{"compound": "BaCaAu2Si2", "space_group": "Pmm2", "system": "-3% uniaxial strain along [001]", "method": "PBEsol", "volume [Å³ per atom]": 24}
{"compound": "trigonal YAl₃Ga₂N₆", "space_group": "P3m1", "method": "MACE-MPA-0 (machine-learned potential)", "elastic constant C44 [GPa]": 116.5, "Poisson's ratio (Hill average)": 0.258, "longitudinal speed of sound in a polycrystal [km/s]": 8.171, "transverse speed of sound in a polycrystal [km/s]": 4.665, "elastic Debye temperature [K]": 720.3}